When hexagonal Bi1 Rb1 Zn1 (P6̄m2, no. 187) is calculated with r²SCAN, the ΔEf is -0.38 eV atom⁻¹.